{"formula": "cubic InP", "sg": "No. 216", "case": "complex of a P-on-In antisite defect and a Be-for-In substitution, charge +1, atom: P with 4 P at 2.24 to 2.26 Å, part of the defect", "xc": "r²SCAN", "P Bader charge q (ground state) [e]": 0.05, "change in P Bader charge relative to the perfect crystal [e]": 0.87}
{"formula": "tetragonal MoSi2", "sg": "No. 139", "case": "cleavage fracture on a (001) plane decorated with P_Si substitutional defects, C11b structure, 2.44 P per nm² or 1 per 4 primitive cells of the plane, neutral cell, cut between atomic planes 1.33 Å apart, with Si outermost on both sides, with P in the crystal before cleaving", "xc": "r²SCAN", "Bader charge on P [e]": -0.74, "minimum P-Mo distance [Å]": 2.56, "length increase ΔL perpendicular to the sheet [Å]": -0.02}
{"formula": "orthorhombic TiSi", "sg": "No. 62", "case": "P at a vacancy trap on the Si sublattice, P coordinated by 2 Si and 7 Ti", "xc": "r²SCAN", "Bader charge on P [e]": -1.75, "Bader atomic volume of phosphorus [Å3]": 19.6}
{"formula": "zircon-type ZrSiO4", "case": "complex of the H interstitial and a P-for-Si substitution, charge 0, atom: P with 1 H at 1.39 Å and 4 O at 1.61 to 1.67 Å, part of the defect", "xc": "r²SCAN", "P Bader charge q (ground state) [e]": 3.55}
{"formula": "P substituting for W in amorphous WSi2", "case": "averaged over sites", "xc": "r²SCAN", "remark": "a learned potential made the glass", "Bader charge of P [e]": -1.24, "V_Bader(P) [Å3]": 17.6, "P magmom [μ_B]": 0, "nearest-neighbour distance from P [Å]": 2.29}
{"formula": "P interstitial in a-W50Si20N30", "case": "relaxed from the largest voids, site-averaged", "xc": "r²SCAN", "remark": "a learned potential made the glass", "Bader charge of P at rest [e]": -0.98, "V_Bader(P) at the energy minimum [Å3]": 16.1, "atomic magnetic moment of P at a local energy minimum [μ_B]": 0, "relaxed NN distance around P [Å]": 2.33}
{"formula": "P interstitial in a-MoN", "case": "relaxed from the largest voids, site-averaged", "xc": "r²SCAN", "remark": "a learned potential made the glass", "electrons lost by P at the lowest-barrier hop's transition state (Bader analysis) [e]": 0.05, "atoms-in-molecules (AIM) volume of P at the saddle of the easiest diffusion jump [Å3]": 14.7, "μ(P) at the saddle point, lowest-barrier hop [μ_B]": 0, "nearest-neighbour distance of P at the saddle point of the lowest-barrier hop [Å]": 1.86}